matlockite-type SrFCl (space group P4/nmm) | B3LYP | calculated smallest direct gap 7.708 eV
Ba2SnTiO6 (space group R-3m), on the lattice of Pb2SnTiO6 | DFT-PBE | calculated smallest direct gap 2.885 eV
rhombohedral ordered Sc0.75In0.25N (space group R-3m), at 20 GPa | DFT-PBE | calculated smallest direct gap 1.609 eV
Cd4ZnSeS4 (space group Cm), +2.4% uniaxial strain along [010], other dimensions held | HSE06@PBE | calculated smallest direct gap 1.944 eV